MoOCl adsorbate on the Si termination of hexagonal MoSi2(10-11) | rev-vdW-DF2 | shortest molybdenum-molybdenum bond from adsorbate to surface 2.38 Å | shortest Mo–Si bond length between adsorbate and surface 2.42 Å | shortest Cl–Si bond length between adsorbate and surface 2.39 Å | shortest O–Si bond length between adsorbate and surface 1.70 Å | shortest O–Mo bond length between adsorbate and surface 2.18 Å | d_Mo–Cl of the adsorbed species 2.50 Å
MoO(acac) on Mo(111), acac: acetylacetonate | rev-vdW-DF2 | shortest molybdenum-molybdenum bond from adsorbate to surface 2.51 Å | shortest C–Mo bond length between adsorbate and surface 2.30 Å | shortest O–Mo bond length between adsorbate and surface 2.01 Å | d_max(C-C) within the adsorbate 1.52 Å | maximum Mo–O bond distance in the adsorbate 2.16 Å | maximum C–O bond distance in the adsorbate 1.44 Å